Simulation summary

formula	space group	system	theory	remark	result
TaTiW2	P2/m	-	SevenNet-0 (machine-learned potential)	without LO-TO splitting	top zone-centre optical mode 234 cm⁻¹
Fe3Co8Pd	P2/m	-	GGA-PBEsol	-	a 5.001 Å; unit-cell parameter b 3.514 Å; cell length c 7.903 Å; density ρ 9.392 g/cc; mean distance to the closest neighbouring atom 2.439 Å; conventional unit cell angle β 108.4 deg
Ba3HfSn2O9	P4/mmm, No. 123	+0.5% uniaxial strain parallel to [110]	LDA	-	calculated band gap E_g 1.3 eV
VS2	P6_3/mmc, No. 194	-	LDA	-	N(E) within ~0.2 eV of E_F 0.966 states/eV per atom; highest spin moment of any atom 0.004 μB
ZrTaAlC	P-3m1, No. 164	-	GGA-PBE	-	N(E) within ~0.2 eV of E_F 0.331 states/eV per atom
TaVN2	P-6m2, No. 187	-	PET-MAD-S 1.6 (machine-learned potential)	-	mean atomic volume 10 Å3/atom
Ni2PdSn	Fm-3m, No. 225	-	LDA	-	density of states at the Fermi energy 0.614 states/eV per atom; average v_F 5.618 10⁵ m/s
PtCdAl2	P-3m1	-	GGA-PBEsol	-	mean atomic volume 20 Å3/atom
Sr2TiTaO6	P4/mmm	-	GGA-PBEsol	-	E_form -3.2 eV per atom
Sn3S5Se	P3m1, No. 156	-	LDA (VWN)	-	conduction-band effective mass 0.34 m₀
HgTi3	Pm-3m, No. 221	-	LDA	-	N(E) within ~0.2 eV of E_F 1.190 states/eV per atom; average v_F 2.315 10⁵ m/s; G_H 55.77 GPa; Hill-averaged Young's modulus 147.6 GPa; C11 191.0 GPa; C12 113.6 GPa
CdZnO2	P3m1	-1.2% biaxial strain in the (0001) plane	GGA-PBEsol	-	a 3.333 Å; cell length c 5.696 Å; density ρ 6.358 g/cc; mean distance to the closest neighbouring atom 2.010 Å; shortest Zn nearest-neighbour distance 1.932 Å; longest Zn bond length in the first coordination shell 2.017 Å